Computed values

Crystal & Symmetry & Method & Result \\
\hline
FeO$_4$Se & Pmn2$_1$ & r2SCAN+U & modulus of elasticity in shear 37.0 GPa; Young's modulus E 95.6 GPa; Poisson ratio (ν) 0.29; volumetric mass density 4.51 g cm⁻³; modulus of hydrostatic compression 77.0 GPa; Ranganathan–Ostoja-Starzewski anisotropy index 0.20 \\
copper iron vanadium oxide CuFeV$_2$O$_7$ & C2 & r2SCAN+U & calculated band gap 0.56 eV \\
titanium vanadium selenide TiV$_2$Se$_4$ & C2/m & r²SCAN & V NQCC (absolute value) 1.55 MHz; highest ν$_{NQR}$(V) 0.324 MHz \\
intermetallic Mg$_5$Pt$_6$Au & Immm & r²SCAN & mean Bader charge on magnesium atoms 1.63 e; mean Bader charge on platinum atoms -1.28 e; mean Bader charge on gold atoms -0.44 e \\